Relaxed structures from a DFT study of Ag at the coincidence interface of Mo(110) with Ru(0001)

They can include metastable forms and reference structures, such as a clean host or a free molecule. Learned potentials proposed many of the starting structures, and made any amorphous part.

A periodic cell (AgMo89Ru64), relaxed in r2SCAN with the first 31 atoms held:
154
Lattice="-5.4571 -7.7175 0 11.8238 -2.5725 0 -0.0549 -0.0776 21.9907" pbc="T T T"
Ru -0.762 -8.306 18.39
Ru -5.352 -7.652 18.4
Ru 6.519 -7.525 18.443
Ru 1.784 -7.045 18.424
Ru 4.373 -6.079 18.427
Ru -0.421 -5.485 18.424
Ru 6.842 -4.699 18.4
Ru 9.372 -3.754 18.443
Ru 4.514 -3.25 18.439
Ru -0.374 -2.723 18.427
Ru 2.247 -1.646 18.439
Ru 4.053 -8.742 18.524
Ru -2.884 -6.584 18.488
Ru 9.046 -6.485 18.524
Ru 7.026 -2.016 18.488
Ru 2.083 -4.283 18.559
Mo -3.232 -7.916 20.695
Mo 2.267 -7.928 20.73
Mo 4.991 -7.882 20.741
Mo 7.729 -7.918 20.704
Mo -0.415 -7.815 20.73
Mo 1.317 -5.367 20.724
Mo 6.768 -5.431 20.709
Mo -1.415 -5.324 20.73
Mo 4.039 -5.251 20.724
Mo 9.545 -5.314 20.741
Mo 0.518 -2.761 20.724
Mo 5.887 -2.788 20.695
Mo 11.262 -2.821 20.709
Mo 3.181 -2.73 20.727
Mo 8.598 -2.744 20.704
Mo 1.394 -9.117 0.947
Mo 6.845 -9.125 0.95
Mo -2.25 -6.54 0.948
Mo 5.033 -3.966 0.949
Mo 1.395 -1.391 0.949
Mo 4.114 -9.121 0.954
Mo 0.488 -6.535 0.977
Mo 3.208 -6.535 0.963
Mo 5.939 -6.548 0.963
Mo 8.663 -6.547 0.957
Mo -0.42 -3.968 0.963
Mo 2.306 -3.962 0.969
Mo 7.751 -3.978 0.951
Mo 10.483 -3.973 0.961
Mo 4.127 -1.385 0.951
Mo -3.156 -7.828 3.182
Mo -0.427 -7.823 3.175
Mo 2.299 -7.827 3.18
Mo 5.027 -7.829 3.18
Mo 7.756 -7.83 3.182
Mo -1.339 -5.254 3.178
Mo 1.391 -5.252 3.184
Mo 4.123 -5.252 3.18
Mo 6.842 -5.257 3.17
Mo 9.575 -5.259 3.183
Mo 0.483 -2.678 3.18
Mo 3.214 -2.678 3.181
Mo 5.935 -2.681 3.178
Mo 8.663 -2.686 3.176
Mo 11.392 -2.687 3.166
Mo 1.386 -9.11 5.397
Mo 4.118 -9.112 5.401
Mo 6.844 -9.119 5.4
Mo -2.245 -6.539 5.403
Mo 0.472 -6.531 5.417
Mo 3.208 -6.534 5.406
Mo 5.934 -6.538 5.408
Mo 8.663 -6.538 5.397
Mo -0.425 -3.966 5.415
Mo 2.303 -3.963 5.407
Mo 5.035 -3.971 5.416
Mo 7.748 -3.965 5.403
Mo 10.489 -3.963 5.392
Mo 1.388 -1.392 5.408
Mo 4.12 -1.391 5.412
Mo 7.738 -7.852 7.607
Mo -3.157 -7.831 7.638
Mo -0.426 -7.819 7.608
Mo 2.303 -7.826 7.623
Mo 5.013 -7.83 7.614
Mo 1.399 -5.247 7.626
Mo 4.11 -5.244 7.637
Mo 9.583 -5.232 7.586
Mo 0.488 -2.682 7.638
Mo 3.209 -2.669 7.641
Mo 5.929 -2.675 7.634
Mo 8.647 -2.678 7.616
Mo 11.379 -2.694 7.631
Mo 6.859 -5.276 7.654
Mo -1.364 -5.233 7.661
Mo 6.836 -9.142 9.83
Mo 5.873 -6.65 9.82
Mo -2.301 -6.598 9.842
Mo 0.443 -6.564 9.826
Mo 10.378 -4 9.826
Mo 7.704 -3.901 9.841
Mo 1.41 -9.141 9.858
Mo 4.126 -9.091 9.864
Mo 3.194 -6.488 9.866
Ag 8.729 -6.489 9.864
Mo 2.318 -3.959 9.896
Mo 5.02 -3.991 9.874
Mo -0.283 -3.931 9.884
Mo 1.373 -1.415 9.887
Mo 4.181 -1.306 9.859
Ru 1.165 -5.599 12.038
Ru 8.624 -2.354 12.038
Ru 5.666 -8.86 12.144
Ru -3.875 -7.837 12.107
Ru 8.111 -7.792 12.133
Ru -1.3 -6.812 12.144
Ru 3.656 -4.593 12.138
Ru 6.167 -3.368 12.108
Ru 1.287 -2.912 12.147
Ru 0.82 -8.308 12.152
Ru 3.382 -7.351 12.161
Ru 5.883 -6.026 12.177
Ru 8.386 -4.995 12.166
Ru -1.24 -4.094 12.156
Ru 3.74 -1.94 12.153
Ru -0.803 -1.313 12.179
Ru -0.736 -8.267 14.23
Ru 6.567 -7.558 14.244
Ru 1.8 -7.07 14.229
Ru -2.939 -6.588 14.247
Ru -0.445 -5.48 14.229
Ru 9.333 -3.722 14.236
Ru 7.041 -2.065 14.243
Ru 6.375 -10.271 14.25
Ru 4.073 -8.742 14.283
Ru 9.047 -6.467 14.293
Ru 4.302 -6.005 14.254
Ru 6.84 -4.797 14.256
Ru 2.052 -4.336 14.268
Ru 4.548 -3.276 14.254
Ru -0.274 -2.781 14.255
Ru 2.212 -1.622 14.255
Ru 5.649 -8.843 16.34
Ru 0.871 -8.36 16.33
Ru -3.833 -7.882 16.304
Ru 8.142 -7.755 16.327
Ru 3.371 -7.288 16.348
Ru -1.357 -6.787 16.327
Ru 5.914 -6.095 16.334
Ru 1.146 -5.614 16.297
Ru 8.421 -5.011 16.342
Ru 3.628 -4.563 16.337
Ru -1.175 -4.072 16.348
Ru 6.119 -3.342 16.302
Ru 1.309 -2.923 16.338
Ru 8.614 -2.302 16.32
Ru 3.809 -1.843 16.309
Ru -0.899 -1.275 16.336

A periodic cell (AgMo89Ru64), relaxed in r2SCAN with the first 31 atoms held:
154
Lattice="-5.4571 -7.7175 0 11.8238 -2.5725 0 -0.0549 -0.0776 21.9907" pbc="T T T"
Ru -0.762 -8.306 18.39
Ru -5.352 -7.652 18.4
Ru 6.519 -7.525 18.443
Ru 1.784 -7.045 18.424
Ru 4.373 -6.079 18.427
Ru -0.421 -5.485 18.424
Ru 6.842 -4.699 18.4
Ru 9.372 -3.754 18.443
Ru 4.514 -3.25 18.439
Ru -0.374 -2.723 18.427
Ru 2.247 -1.646 18.439
Ru 4.053 -8.742 18.524
Ru -2.884 -6.584 18.488
Ru 9.046 -6.485 18.524
Ru 7.026 -2.016 18.488
Ru 2.083 -4.283 18.559
Mo -3.232 -7.916 20.695
Mo 2.267 -7.928 20.73
Mo 4.991 -7.882 20.741
Mo 7.729 -7.918 20.704
Mo -0.415 -7.815 20.73
Mo 1.317 -5.367 20.724
Mo 6.768 -5.431 20.709
Mo -1.415 -5.324 20.73
Mo 4.039 -5.251 20.724
Mo 9.545 -5.314 20.741
Mo 0.518 -2.761 20.724
Mo 5.887 -2.788 20.695
Mo 11.262 -2.821 20.709
Mo 3.181 -2.73 20.727
Mo 8.598 -2.744 20.704
Mo 1.4 -9.108 0.948
Mo -2.244 -6.532 0.947
Mo 7.756 -3.966 0.948
Mo 4.134 -1.378 0.949
Mo 4.124 -9.113 0.955
Mo 6.852 -9.116 0.951
Mo 0.495 -6.526 0.978
Mo 3.214 -6.526 0.961
Mo 5.946 -6.54 0.963
Mo 8.669 -6.537 0.955
Mo -0.41 -3.962 0.961
Mo 2.312 -3.952 0.968
Mo 5.041 -3.958 0.951
Mo 10.488 -3.966 0.963
Mo 1.4 -1.381 0.952
Mo -3.14 -7.813 3.181
Mo -0.416 -7.806 3.176
Mo 2.314 -7.811 3.178
Mo 5.037 -7.81 3.178
Mo 7.769 -7.816 3.181
Mo -1.327 -5.235 3.178
Mo 1.406 -5.235 3.187
Mo 4.134 -5.234 3.178
Mo 6.859 -5.242 3.173
Mo 9.591 -5.239 3.174
Mo 0.497 -2.661 3.18
Mo 3.226 -2.661 3.179
Mo 5.947 -2.663 3.181
Mo 8.676 -2.669 3.174
Mo 11.407 -2.667 3.176
Mo 1.404 -9.086 5.397
Mo 4.135 -9.083 5.398
Mo 6.864 -9.09 5.394
Mo -2.228 -6.52 5.41
Mo 0.497 -6.512 5.404
Mo 3.231 -6.513 5.417
Mo 5.95 -6.513 5.404
Mo 8.689 -6.513 5.394
Mo 10.498 -3.951 5.396
Mo -0.407 -3.939 5.412
Mo 2.322 -3.938 5.41
Mo 5.046 -3.941 5.404
Mo 7.771 -3.942 5.402
Mo 1.413 -1.37 5.409
Mo 4.132 -1.363 5.425
Mo -0.398 -7.793 7.612
Mo 2.319 -7.787 7.623
Mo 5.066 -7.804 7.626
Mo 7.8 -7.757 7.583
Mo -1.31 -5.21 7.633
Mo 1.412 -5.207 7.634
Mo 4.137 -5.213 7.632
Mo 6.871 -5.22 7.624
Mo 9.602 -5.215 7.621
Mo 5.963 -2.651 7.641
Mo 11.396 -2.675 7.592
Mo 0.51 -2.646 7.639
Mo 3.241 -2.643 7.643
Mo 8.675 -2.64 7.611
Mo -3.16 -7.774 7.664
Ag 6.909 -9.135 9.837
Mo 4.089 -9.015 9.845
Mo 0.49 -6.541 9.837
Mo 5.96 -6.542 9.818
Mo 7.793 -3.935 9.834
Mo 10.447 -3.879 9.836
Mo 4.19 -1.262 9.848
Mo 1.432 -9.129 9.874
Mo -2.183 -6.486 9.859
Mo 3.253 -6.45 9.858
Mo 8.727 -6.482 9.862
Mo 2.327 -3.956 9.896
Mo 5.04 -3.953 9.886
Mo -0.356 -3.873 9.874
Mo 1.442 -1.459 9.904
Ru 1.154 -5.596 12.05
Ru 8.636 -2.369 12.029
Ru -3.872 -7.885 12.13
Ru 8.104 -7.763 12.069
Ru 3.639 -4.6 12.142
Ru 6.176 -3.372 12.1
Ru 3.74 -1.938 12.144
Ru 5.613 -8.88 12.172
Ru 0.804 -8.329 12.157
Ru 3.37 -7.36 12.164
Ru -1.307 -6.836 12.154
Ru 5.844 -6.049 12.175
Ru 8.364 -5.015 12.154
Ru -1.247 -4.117 12.157
Ru 1.273 -2.934 12.151
Ru -0.818 -1.343 12.196
Ru -0.736 -8.282 14.241
Ru -5.447 -7.705 14.243
Ru 6.552 -7.562 14.242
Ru 1.79 -7.078 14.233
Ru -2.942 -6.603 14.247
Ru -0.448 -5.496 14.237
Ru 9.328 -3.735 14.242
Ru 7.043 -2.077 14.243
Ru 2.211 -1.632 14.248
Ru 4.07 -8.75 14.27
Ru 9.035 -6.484 14.267
Ru 4.288 -6.005 14.265
Ru 6.822 -4.812 14.25
Ru 2.049 -4.343 14.274
Ru 4.544 -3.283 14.251
Ru -0.278 -2.794 14.265
Ru 5.646 -8.85 16.34
Ru 0.871 -8.368 16.333
Ru -3.836 -7.889 16.304
Ru 8.137 -7.759 16.317
Ru 3.366 -7.296 16.349
Ru -1.362 -6.791 16.328
Ru 5.91 -6.099 16.334
Ru 1.143 -5.617 16.299
Ru 8.419 -5.025 16.34
Ru 3.624 -4.564 16.344
Ru -1.189 -4.081 16.35
Ru 10.917 -3.851 16.332
Ru 6.118 -3.345 16.303
Ru 1.304 -2.927 16.34
Ru 8.614 -2.307 16.317
Ru 3.805 -1.849 16.307

A slab (AgMo89Ru64), relaxed in r2SCAN with the first 31 atoms held:
154
Lattice="-5.4571 -7.7175 0 11.8238 -2.5725 0 0 0 32.57" pbc="T T F"
Ru -0.761 -8.306 12.695
Ru -5.352 -7.652 12.705
Ru 6.519 -7.525 12.748
Ru 1.785 -7.045 12.729
Ru 4.373 -6.079 12.733
Ru -0.421 -5.485 12.729
Ru 6.843 -4.699 12.705
Ru 9.372 -3.754 12.748
Ru 4.515 -3.25 12.744
Ru -0.373 -2.723 12.733
Ru 2.247 -1.647 12.744
Ru 4.053 -8.742 12.829
Ru -2.884 -6.584 12.793
Ru 9.047 -6.485 12.829
Ru 7.027 -2.016 12.793
Ru 2.083 -4.283 12.865
Mo -3.232 -7.916 15
Mo 2.268 -7.928 15.035
Mo 4.991 -7.882 15.046
Mo 7.729 -7.918 15.009
Mo -0.414 -7.815 15.035
Mo 1.317 -5.367 15.029
Mo 6.769 -5.432 15.014
Mo -1.415 -5.324 15.035
Mo 4.04 -5.251 15.029
Mo 9.545 -5.314 15.046
Mo 0.519 -2.761 15.029
Mo 5.887 -2.788 15
Mo 11.263 -2.821 15.014
Mo 3.182 -2.73 15.032
Mo 8.598 -2.745 15.009
Ru 5.664 -8.871 6.511
Ru 0.883 -8.382 6.51
Ru -3.888 -7.896 6.504
Ru 8.158 -7.739 6.501
Ru 3.388 -7.262 6.511
Ru -1.378 -6.783 6.51
Ru 5.893 -6.131 6.517
Ru 1.119 -5.647 6.506
Ru 8.392 -5.009 6.512
Ru 3.622 -4.539 6.501
Ru -1.158 -4.049 6.51
Ru 10.896 -3.88 6.517
Ru 6.125 -3.402 6.503
Ru 1.332 -2.921 6.5
Ru 8.627 -2.281 6.502
Ru 3.842 -1.798 6.501
Ru 4.069 -8.707 8.544
Ru -0.704 -8.227 8.518
Ru 6.582 -7.569 8.536
Ru 1.803 -7.083 8.524
Ru -2.962 -6.595 8.53
Ru 4.302 -5.974 8.529
Ru -0.46 -5.482 8.524
Ru 6.816 -4.826 8.519
Ru 2.04 -4.347 8.531
Ru -2.748 -3.888 8.544
Ru 9.313 -3.711 8.536
Ru 4.531 -3.246 8.519
Ru -0.248 -2.756 8.529
Ru 7.045 -2.096 8.53
Ru 2.247 -1.632 8.518
Ru -0.004 -0.004 8.519
Ru 5.652 -8.851 10.637
Ru 0.877 -8.368 10.634
Ru -3.838 -7.896 10.604
Ru 8.15 -7.75 10.628
Ru 3.375 -7.274 10.642
Ru -1.364 -6.781 10.634
Ru 5.911 -6.1 10.632
Ru 1.142 -5.616 10.608
Ru 8.412 -5.015 10.637
Ru 3.627 -4.55 10.639
Ru -1.166 -4.063 10.642
Ru 6.111 -3.355 10.604
Ru 1.318 -2.92 10.638
Ru 8.619 -2.291 10.629
Ru 3.819 -1.828 10.597
Ru -0.904 -1.281 10.632
Mo 6.792 -9.202 17.248
Mo -2.301 -6.623 17.24
Mo 7.702 -4.058 17.246
Mo 4.983 -4.047 17.249
Mo 1.339 -1.468 17.249
Mo 4.074 -1.465 17.247
Mo 6.799 -1.48 17.243
Mo 4.068 -9.201 17.254
Mo 0.432 -6.615 17.277
Mo 3.157 -6.616 17.259
Mo 5.884 -6.624 17.253
Mo 8.61 -6.627 17.256
Mo 10.43 -4.052 17.26
Mo -0.475 -4.047 17.26
Mo 2.251 -4.042 17.261
Mo -3.214 -7.905 19.478
Mo -0.479 -7.905 19.466
Mo 2.252 -7.912 19.471
Mo 4.981 -7.91 19.477
Mo 7.705 -7.912 19.462
Mo -1.399 -5.331 19.477
Mo 1.339 -5.335 19.476
Mo 4.069 -5.332 19.469
Mo 6.798 -5.343 19.472
Mo 9.526 -5.333 19.484
Mo 0.432 -2.761 19.474
Mo 3.16 -2.758 19.469
Mo 5.889 -2.764 19.471
Mo 8.612 -2.765 19.472
Mo 11.339 -2.769 19.478
Mo 4.066 -9.196 21.705
Mo 6.796 -9.195 21.716
Mo -2.304 -6.621 21.7
Mo 0.429 -6.621 21.69
Mo 3.159 -6.623 21.694
Mo 5.891 -6.625 21.701
Mo 8.613 -6.619 21.717
Mo 4.982 -4.05 21.688
Mo 10.434 -4.05 21.703
Mo -0.477 -4.048 21.707
Mo 2.245 -4.046 21.707
Mo 7.709 -4.046 21.707
Mo 1.335 -1.477 21.705
Mo 4.065 -1.477 21.693
Mo 6.798 -1.48 21.704
Mo -0.483 -7.906 23.932
Mo 2.238 -7.902 23.924
Mo 4.964 -7.904 23.948
Mo -1.377 -5.342 23.947
Mo 1.351 -5.34 23.925
Mo 4.07 -5.339 23.933
Mo 9.524 -5.346 23.946
Mo 3.17 -2.772 23.922
Mo 5.875 -2.754 23.925
Mo 11.344 -2.753 23.947
Mo -3.199 -7.919 23.951
Mo 7.706 -7.908 23.964
Mo 6.786 -5.324 23.951
Mo 8.637 -2.78 23.96
Mo 0.406 -2.746 23.962
Mo 4.01 -9.095 26.045
Mo -0.42 -4.148 26.045
Mo 7.589 -4.02 26.046
Mo 1.457 -1.506 26.046
Mo 6.779 -9.202 26.061
Mo -2.3 -6.623 26.052
Mo 0.421 -6.64 26.073
Mo 3.165 -6.603 26.071
Mo 5.889 -6.619 26.052
Mo 8.63 -6.615 26.062
Mo 4.953 -4.06 26.075
Mo 2.237 -4.043 26.067
Mo 4.091 -1.466 26.074
Mo 6.805 -1.486 26.065
Ag 10.434 -4.05 26.444

A slab (AgMo90Ru64), relaxed in r2SCAN with the first 31 atoms held:
155
Lattice="-5.4571 -7.7175 0 11.8238 -2.5725 0 0 0 32.57" pbc="T T F"
Ru -0.761 -8.306 12.695
Ru -5.352 -7.652 12.705
Ru 6.519 -7.525 12.748
Ru 1.785 -7.045 12.729
Ru 4.373 -6.079 12.733
Ru -0.421 -5.485 12.729
Ru 6.843 -4.699 12.705
Ru 9.372 -3.754 12.748
Ru 4.515 -3.25 12.744
Ru -0.373 -2.723 12.733
Ru 2.247 -1.647 12.744
Ru 4.053 -8.742 12.829
Ru -2.884 -6.584 12.793
Ru 9.047 -6.485 12.829
Ru 7.027 -2.016 12.793
Ru 2.083 -4.283 12.865
Mo -3.232 -7.916 15
Mo 2.268 -7.928 15.035
Mo 4.991 -7.882 15.046
Mo 7.729 -7.918 15.009
Mo -0.414 -7.815 15.035
Mo 1.317 -5.367 15.029
Mo 6.769 -5.432 15.014
Mo -1.415 -5.324 15.035
Mo 4.04 -5.251 15.029
Mo 9.545 -5.314 15.046
Mo 0.519 -2.761 15.029
Mo 5.887 -2.788 15
Mo 11.263 -2.821 15.014
Mo 3.182 -2.73 15.032
Mo 8.598 -2.745 15.009
Ru 5.663 -8.871 6.511
Ru 0.883 -8.382 6.509
Ru -3.888 -7.896 6.504
Ru 8.158 -7.74 6.501
Ru 3.388 -7.262 6.51
Ru -1.378 -6.782 6.51
Ru 5.892 -6.131 6.517
Ru 1.119 -5.647 6.506
Ru 8.392 -5.009 6.512
Ru 3.622 -4.539 6.5
Ru -1.158 -4.049 6.51
Ru 10.896 -3.88 6.517
Ru 6.125 -3.402 6.503
Ru 1.332 -2.921 6.5
Ru 8.626 -2.281 6.501
Ru 3.842 -1.798 6.5
Ru 4.069 -8.707 8.544
Ru -0.704 -8.227 8.518
Ru 6.582 -7.569 8.536
Ru 1.802 -7.082 8.524
Ru -2.963 -6.594 8.53
Ru 4.302 -5.974 8.529
Ru -0.46 -5.483 8.524
Ru 6.815 -4.826 8.519
Ru 2.04 -4.348 8.531
Ru -2.748 -3.888 8.544
Ru 9.312 -3.711 8.536
Ru 4.531 -3.246 8.519
Ru -0.248 -2.756 8.528
Ru 7.045 -2.096 8.53
Ru 2.247 -1.632 8.518
Ru -0.004 -0.004 8.519
Ru 5.652 -8.851 10.637
Ru 0.877 -8.367 10.634
Ru -3.838 -7.895 10.604
Ru 8.15 -7.75 10.628
Ru 3.374 -7.274 10.642
Ru -1.364 -6.781 10.634
Ru 5.911 -6.1 10.632
Ru 1.142 -5.616 10.608
Ru 8.411 -5.015 10.637
Ru 3.626 -4.55 10.639
Ru -1.166 -4.063 10.642
Ru 6.11 -3.355 10.604
Ru 1.317 -2.92 10.638
Ru 8.619 -2.291 10.628
Ru 3.819 -1.828 10.597
Ru -0.904 -1.281 10.632
Mo 6.792 -9.203 17.246
Mo -2.302 -6.621 17.244
Mo 7.699 -4.057 17.245
Mo 4.982 -4.046 17.247
Mo 1.342 -1.471 17.248
Mo 4.075 -1.466 17.246
Mo 6.798 -1.479 17.243
Mo 4.066 -9.2 17.251
Mo 0.433 -6.617 17.275
Mo 3.156 -6.614 17.258
Mo 5.886 -6.627 17.256
Mo 8.611 -6.626 17.254
Mo 10.431 -4.053 17.255
Mo -0.472 -4.048 17.259
Mo 2.252 -4.043 17.263
Mo -3.208 -7.908 19.475
Mo -0.479 -7.905 19.469
Mo 2.252 -7.911 19.472
Mo 4.978 -7.907 19.473
Mo 7.706 -7.911 19.471
Mo -1.394 -5.333 19.475
Mo 1.339 -5.336 19.48
Mo 4.07 -5.332 19.472
Mo 6.794 -5.34 19.469
Mo 9.524 -5.336 19.475
Mo 0.432 -2.762 19.473
Mo 3.162 -2.759 19.474
Mo 5.887 -2.765 19.474
Mo 8.612 -2.766 19.469
Mo 11.341 -2.766 19.467
Mo 4.069 -9.195 21.7
Mo 6.799 -9.195 21.701
Mo -2.298 -6.624 21.701
Mo 0.428 -6.621 21.703
Mo 3.157 -6.62 21.703
Mo 5.887 -6.621 21.702
Mo 8.613 -6.621 21.704
Mo 4.981 -4.05 21.703
Mo 7.706 -4.05 21.704
Mo 10.436 -4.053 21.699
Mo -0.48 -4.049 21.706
Mo 2.249 -4.05 21.703
Mo 1.339 -1.475 21.702
Mo 4.067 -1.478 21.706
Mo 6.792 -1.477 21.698
Mo -3.207 -7.909 23.946
Mo -0.482 -7.908 23.946
Mo 2.245 -7.906 23.938
Mo 4.969 -7.922 23.919
Mo 7.708 -7.912 23.946
Mo -1.397 -5.331 23.949
Mo 1.338 -5.333 23.947
Mo 4.064 -5.335 23.948
Mo 9.528 -5.338 23.948
Mo 0.431 -2.765 23.947
Mo 3.166 -2.768 23.947
Mo 5.885 -2.759 23.948
Mo 8.623 -2.751 23.918
Mo 11.348 -2.766 23.939
Mo 6.797 -5.336 23.953
Mo 4.069 -9.194 26.039
Mo 6.798 -9.193 26.071
Mo 5.87 -6.652 26.055
Mo -2.304 -6.615 26.075
Mo 0.428 -6.617 26.071
Mo 3.158 -6.62 26.07
Mo 8.62 -6.625 26.116
Mo 2.256 -4.053 26.079
Mo 10.434 -4.052 26.072
Mo -0.489 -4.048 26.077
Mo 4.972 -4.045 26.114
Mo 7.726 -4.023 26.055
Mo 1.343 -1.483 26.069
Mo 4.073 -1.484 26.076
Mo 6.794 -1.478 26.071
Ag 6.785 -5.328 28.277

A slab (AgMo90Ru64), relaxed in r2SCAN with the first 31 atoms held:
155
Lattice="-5.4571 -7.7175 0 11.8238 -2.5725 0 0 0 32.57" pbc="T T F"
Ru -0.761 -8.306 12.695
Ru -5.352 -7.652 12.705
Ru 6.519 -7.525 12.748
Ru 1.785 -7.045 12.729
Ru 4.373 -6.079 12.733
Ru -0.421 -5.485 12.729
Ru 6.843 -4.699 12.705
Ru 9.372 -3.754 12.748
Ru 4.515 -3.25 12.744
Ru -0.373 -2.723 12.733
Ru 2.247 -1.647 12.744
Ru 4.053 -8.742 12.829
Ru -2.884 -6.584 12.793
Ru 9.047 -6.485 12.829
Ru 7.027 -2.016 12.793
Ru 2.083 -4.283 12.865
Mo -3.232 -7.916 15
Mo 2.268 -7.928 15.035
Mo 4.991 -7.882 15.046
Mo 7.729 -7.918 15.009
Mo -0.414 -7.815 15.035
Mo 1.317 -5.367 15.029
Mo 6.769 -5.432 15.014
Mo -1.415 -5.324 15.035
Mo 4.04 -5.251 15.029
Mo 9.545 -5.314 15.046
Mo 0.519 -2.761 15.029
Mo 5.887 -2.788 15
Mo 11.263 -2.821 15.014
Mo 3.182 -2.73 15.032
Mo 8.598 -2.745 15.009
Ag 11.81 -2.58 4.301
Ru 5.65 -8.851 6.515
Ru 0.883 -8.381 6.506
Ru -3.861 -7.903 6.507
Ru 8.156 -7.741 6.497
Ru 3.39 -7.265 6.511
Ru -1.381 -6.785 6.509
Ru 5.891 -6.134 6.517
Ru 1.115 -5.649 6.503
Ru 8.392 -5.006 6.511
Ru 3.624 -4.539 6.499
Ru -1.154 -4.047 6.51
Ru 10.882 -3.899 6.52
Ru 6.124 -3.405 6.5
Ru 1.333 -2.924 6.494
Ru 8.622 -2.283 6.495
Ru 3.839 -1.796 6.5
Ru 4.057 -8.706 8.55
Ru -0.701 -8.228 8.516
Ru 6.585 -7.561 8.541
Ru 1.801 -7.081 8.522
Ru -2.957 -6.589 8.535
Ru 4.3 -5.972 8.528
Ru -0.46 -5.485 8.525
Ru 6.813 -4.827 8.52
Ru 2.038 -4.347 8.526
Ru -2.75 -3.891 8.539
Ru 9.302 -3.712 8.54
Ru 4.531 -3.246 8.517
Ru -0.244 -2.766 8.533
Ru 7.046 -2.096 8.526
Ru 2.252 -1.642 8.523
Ru -0.004 -0.006 8.518
Ru 5.65 -8.849 10.632
Ru 0.877 -8.368 10.635
Ru -3.836 -7.896 10.6
Ru 8.149 -7.75 10.631
Ru 3.373 -7.272 10.642
Ru -1.365 -6.784 10.633
Ru 5.908 -6.101 10.63
Ru 1.143 -5.615 10.609
Ru 8.412 -5.017 10.636
Ru 3.625 -4.549 10.639
Ru -1.169 -4.062 10.641
Ru 6.11 -3.353 10.604
Ru 1.317 -2.921 10.641
Ru 8.618 -2.292 10.631
Ru 3.821 -1.828 10.597
Ru -0.908 -1.285 10.625
Mo 6.792 -9.203 17.245
Mo -2.302 -6.62 17.243
Mo 7.699 -4.057 17.245
Mo 4.982 -4.046 17.247
Mo 1.342 -1.47 17.248
Mo 4.075 -1.465 17.246
Mo 6.798 -1.479 17.244
Mo 4.066 -9.2 17.253
Mo 0.434 -6.617 17.275
Mo 3.156 -6.614 17.258
Mo 5.886 -6.626 17.256
Mo 8.611 -6.625 17.254
Mo 10.431 -4.052 17.256
Mo -0.472 -4.048 17.258
Mo 2.253 -4.042 17.262
Mo -3.208 -7.908 19.474
Mo -0.478 -7.905 19.468
Mo 2.252 -7.911 19.474
Mo 4.978 -7.908 19.474
Mo 7.706 -7.912 19.471
Mo -1.394 -5.333 19.473
Mo 1.339 -5.336 19.479
Mo 4.069 -5.332 19.471
Mo 6.794 -5.34 19.468
Mo 9.525 -5.335 19.474
Mo 0.432 -2.761 19.472
Mo 3.162 -2.759 19.472
Mo 5.887 -2.763 19.474
Mo 8.612 -2.765 19.47
Mo 11.341 -2.766 19.468
Mo 1.337 -9.195 21.7
Mo 4.069 -9.195 21.702
Mo 6.796 -9.194 21.703
Mo -2.298 -6.624 21.7
Mo 0.43 -6.622 21.702
Mo 3.159 -6.622 21.705
Mo 5.886 -6.622 21.701
Mo 8.614 -6.621 21.703
Mo 10.435 -4.05 21.701
Mo -0.48 -4.049 21.705
Mo 2.249 -4.049 21.703
Mo 4.98 -4.049 21.701
Mo 7.707 -4.049 21.703
Mo 1.338 -1.474 21.701
Mo 4.068 -1.477 21.705
Mo -3.208 -7.907 23.945
Mo -0.48 -7.909 23.945
Mo 2.249 -7.908 23.945
Mo 4.977 -7.91 23.946
Mo 7.706 -7.908 23.943
Mo -1.389 -5.336 23.945
Mo 1.34 -5.334 23.946
Mo 4.068 -5.336 23.946
Mo 6.797 -5.335 23.946
Mo 9.524 -5.336 23.945
Mo 0.43 -2.763 23.946
Mo 3.159 -2.763 23.943
Mo 5.888 -2.763 23.946
Mo 8.615 -2.763 23.944
Mo 11.344 -2.762 23.946
Mo 1.34 -9.194 26.067
Mo 4.069 -9.193 26.069
Mo 6.796 -9.194 26.068
Mo -2.299 -6.622 26.067
Mo 0.43 -6.622 26.069
Mo 3.158 -6.621 26.066
Mo 5.888 -6.622 26.068
Mo 8.616 -6.621 26.069
Mo 2.247 -4.051 26.07
Mo -0.48 -4.049 26.067
Mo 4.976 -4.049 26.067
Mo 7.707 -4.05 26.068
Mo 10.434 -4.048 26.068
Mo 1.341 -1.478 26.067
Mo 4.068 -1.476 26.067
